DFT results

At the HSE06 on r2SCAN geometries level, an In atom (bonded to 6 O; 2.37 Å from the defect) at an O vacancy (charge +2; the missing O was bonded to 3 In and 1 Zn; nearest metals In at 1.8 Å, Zn at 2.2 Å, In at 2.4 Å, In at 2.6 Å and Zn at 3.3 Å) in non-crystalline InGaZnO4 formed by cooling at 270 kelvin per picosecond (remark: such values missed their lab check, which had only other elements; a learned potential made the glass; includes a lasting rearrangement of the glass) shows a quadrupole coupling C_Q of ¹¹⁵In of 321 MHz.